orthorhombic YGa6Al5 [Cmmm, #65] by r²SCAN => reflectance at 450 nm 83 %, reflectance at 550 nm 83 %, reflectance at 633 nm 82 %, reflectance at 650 nm 82 %